## GaRuMnNb in F-43m
r2SCAN+rVV10 results
remark: doubtful
ΔHf: -0.29 eV atom⁻¹

## HfW2O8 in P-3m1
r2SCAN+D3(BJ) results
CBM effective mass: 0.83 m₀

## CoPt5 in Cmmm
LAK results
near-Fermi-level density of states (DOS, window half-width ≈ 0.2 eV): 0.710 states/eV per atom
near-EF spin polarization: -20.35 %
maximum site-projected spin moment: 2.341 Bohr magnetons

## Au5Fe in C2/m
r2SCAN meta-GGA results
calculated density: 17.07 g/cc
mean nearest-neighbour (NN) spacing: 2.787 Å
a: 9.577 Å
b-axis lattice constant: 2.907 Å
length of lattice vector c: 7.948 Å
∠(a, c) of the conventional cell: 113.7 degrees